compound	space group	system	experiment	functional	remark	result
Pt2CuZn	R-3m	neutral Pt vacancy, 36-atom cell, from the pure elements	-	HSE	doubtful: it includes the strain energy of another functional's geometry	E_f 1.67 eV
Ga₄Al₂As₅Sb	No. 1	neutral Vac_{As} defect (site 1 of 5), 24-atom supercell, elemental reference states	-	GGA-PBEsol	-	E_f 2.62 eV
dihafnium silicide (10-10) surface	No. 189	film 12.5 angstroms in thickness	-	vdW-DF2	doubtful: it includes the strain energy of another functional's geometry	surface energy γ 1.90 J m-2
Au₃Ag₂ (110) surface	No. 139	film 8.1 angstroms in thickness	-	r²SCAN	-	surface energy γ 1.03 J m-2
Cs₂PdTe₂ (100) surface	No. 71	film 6.1 angstroms in thickness	-	HSE	doubtful	WF 2.74 eV
CoNi₃Cu₂ (110) surface	No. 99	film 3.5 angstroms in thickness	-	GGA-PBEsol	-	computed band gap 0.00 eV
YRhPO	No. 129	-	-	DFT-LDA	-	N(E) within ~0.2 eV of EF 0.509 states/eV per atom
Ga₇Al₃	No. 2	neutral Vac_{Ga} defect (site 2 of 4), 30 atoms/cell	-	GGA-PBEsol	-	N(E) within ~0.4 eV of EF 0.398 states/eV per atom
delafossite silver indium oxide	No. 166	Li_{Ag} defect, sublattice concentration 1/7	undoped AgInO2 (α, delafossite, R-3m): band gap = 1.9 eV	r2SCANh	-	computed width of the largest electronic gap close to EF 1.708 eV; computed HOMO-LUMO energy gap ΔEHL 1.708 eV
TaNb₃Pt₄Si₄	No. 6	-	-	r²SCAN	-	N(E) within ~0.4 eV of EF 0.515 states/eV per atom; alloy formation enthalpy from the Pnma parent compounds NbPtSi and TaPtSi -1.380 meV atom⁻¹
Hf₂Nb₂CN₃	No. 123	Zr_{Hf} defect (next to 6 N), sublattice concentration 1/8	-	r2SCAN+SOC	-	ΔE_sub -0.13 eV
ZrNbGe₂Sb₂	No. 99	neutral Cᵢ defect, 24-atom supercell, elemental reference states	-	r²SCAN	-	E_f 2.35 eV